DFT results

When Au2CdSiTe4 [I-42m] is calculated with DFT (r2SCAN), the volume is 31 Å³/atom.